Simulation summary

Calculations on HfPt₂S₆ (C2/m) with rev-vdW-DF2 yield an average electron effective mass of 0.58 mₑ.
With BEEF-vdW, we obtain for Na₂LiAg₃C₆ (R32) an average electron effective mass of 0.47 mₑ.
Calculations on LuBr₃ (lutetium tribromide) (P6₃/m) with MS0 (remark: doubtful) yield an average electron effective mass of 1.07 mₑ.
With HSE06, we obtain for Au₂HgSiS₂Se₂ (Fmm2) an average electron effective mass of 0.09 mₑ.
Calculations on C10H8Cl2F2N2Pt (P-1) (at 1.5 GPa) with r²SCAN+D3(BJ)-ATM+SOC yield an average electron effective mass of 2.03 mₑ.
With LMBJ, we obtain for α-dimagnesium tricarbide (+2% equibiaxial strain in (001), other strain components zero) an average electron effective mass of 0.52 mₑ.
Calculations on ordered OsAl₁.₅Ga₀.₅ (C2) with WC yield an average electron effective mass of 0.54 mₑ.
With LDA, we obtain for C12H14Cl4N4O2Pt (P-1) (at 3 GPa) an average electron effective mass of 2.58 mₑ.